Calculated properties

Compound	Symmetry	Case	Theory	QE at 470 nm [%]	Saturation current density J_sat [A/cm²]
Na2HgSnSe4	I-4	wavelength: 470, thickness: 500, diameter: 20, bias: 1.2, gap: HSE06, bands: semilocal	a photodiode's simulation (drift-diffusion, with HSE06's gap and AMSET on r²SCAN's bands)	99	2847.1